At the r²SCAN level, Bi$_{6}$Au$_{11}$ReSb$_{12}$Te$_{6}$ (space group P$\bar{3}$) shows a magnetization M of 0.00 μB per atom. At the r²SCAN level, Ir$_{2}$Sr$_{3}$O$_{9}$ (space group R$\bar{3}$) shows a magnetization M of 0.00 μB per atom. At the r²SCAN-L level, NbNi2Cu2 (space group Cmcm) shows a magnetization M of 0.00 μB per atom. At the r²SCAN+U level, W$_{4}$Mn$_{2}$K$_{3}$Cs$_{9}$O$_{24}$ (space group P$\bar{3}$m1) (remark: the magnetic order is undecided) shows a magnetization M of 0.05 μB per atom.